Computed values

| formula | space group | case | functional | remark | result |
|---|---|---|---|---|---|
| a-In–Ga–Zn–O with cation ratio In:Ga:Zn = 1:3:2 | - | Ga atom (bonded to 4 O; 3.96 Å from the defect) at an O vacancy holding one H (charge +1; as H on metal; the missing O was bonded to 1 In, 1 Ga and 1 Zn; nearest metals Zn at 1.8 Å, In at 2.2 Å, Ga at 2.7 Å, Zn at 3.3 Å and Zn at 3.7 Å) | r2SCAN meta-GGA | not checked against measurements; a learned potential made the glass; without the cell's charged background, about 0.2 eV higher per unit of positive charge; with the core hole its sign may differ | Ga 1s binding energy shift without final-state effects, relative to the Ga average in the defect-free film 0.18 eV; change in the atom's initial-state Ga 1s binding energy on introducing the defect 0.05 eV |
| Ru(0001) surface reaction between an adsorbed hfac ligand and NH$_{3}$* that produces H(hfac)* and NH$_{2}$* | - | Hhfac: hexafluoroacetylacetone (enol), hfac: hexafluoroacetylacetonate | harmonic transition-state theory on optB88-vdW//rev-vdW-DF2 | the same calculation in rev-vdW-DF2 missed its lab check on barriers | 300 °C reverse rate constant per site at unit coverages, log10(k/s⁻¹) 8.7 |
| an N dangling bond (backed by two Si) near the interface of Si2N2O on Si(001) | - | 0.9 Å into the amorphous Si2N2O from interface 1, total charge +1, reaction: among the atoms of N-H + H on an anion, a step that breaks Si-H, Si-Si, Si-H and N-H and forms Si-Si, Si-N and H-H | HSE06 hybrid DFT | one path at one site in one model; an end point may not be fully relaxed; the path dips below its start; not checked against measurements | energy of reaction (final minus initial state) 0.13 eV |
| ScNiSn | Pnma, no. 62 | r²SCAN meta-GGA geometry, axes labelled c, a, b from longest to shortest | r2SCAN+SOC | - | areal ballistic conductance for transport normal to the (001) plane 0.312 ×10¹⁵ S/m²; areal ballistic conductance for transport normal to the (100) plane 0.413 ×10¹⁵ S/m²; areal ballistic conductance for transport normal to the (010) plane 0.504 ×10¹⁵ S/m²; areal ballistic conductance for transport normal to the (110) plane 0.478 ×10¹⁵ S/m²; areal ballistic conductance for transport normal to the (101) plane 0.383 ×10¹⁵ S/m²; areal ballistic conductance for transport normal to the (011) plane 0.467 ×10¹⁵ S/m² |
| AlN | - | Tc dopant on an Al site, charge 0, atom: Al with 4 N at 1.89 to 1.95 Å, 4.6 Å from the defect | PBEsol ΔSCF on r2SCAN geometries | such values missed their lab check, which had only other elements | Al 2p core-level binding energy shift from the defect-free crystal 0.26 eV |
| gaseous OsBr3 | - | name: osmium tribromide | binary-encounter-Bethe (BEB) theory on Hartree-Fock orbitals with an ωB97M-V threshold | not checked against measurements; Hartree-Fock's electronic state may differ from DFT's | σ$_{ion}$ (total, electron impact, 10 eV) 0.0785 Å²; σ$_{ion}$ (total, electron impact, 12 eV) 0.465 Å²; σ$_{ion}$ (total, electron impact, 15 eV) 2.74 Å²; σ$_{ion}$ (total, electron impact, 20 eV) 6.84 Å²; σ$_{ion}$ (total, electron impact, 30 eV) 11.8 Å²; σ$_{ion}$ (total, electron impact, 50 eV) 15.4 Å² |
| gaseous Al(CH2Ph)Cl2 | - | name: (benzyl)dichloroaluminium | ωB97M-V//ωB97X-D3(BJ) | - | C(2p) character of the hole left by vertical ionisation 90 %; RMS radius of the orbital vacated by vertical ionization 2.2 Å |
| porous OSG (SiCOH) network of composition Si$_{27}$C$_{18}$O$_{45}$H$_{54}$ with three Si atoms for every two methyl groups | - | one H2 molecule, at the bottleneck of one simulation cell, centered 1.94 Å from the nearest atom of the unperturbed glass, shortest guest–host contact H···H 2.32 Å | transition-state theory on r2SCAN+rVV10 | not checked against measurements; the glass is a bond-switching model; may be far too high, as there is hardly a barrier; one of the path's saddles is unconfirmed, so the barrier may be too low; uncertain by an order of magnitude or more; a real film may be far more permeable | log10 of that cell's dilute-gas permeability in mol/(m s Pa) at 25 °C -13.1; log10 of that cell's dilute-gas permeability in mol/(m s Pa) at 200 °C -12.7; log10 of that cell's dilute-gas permeability in mol/(m s Pa) at 400 °C -12.4 |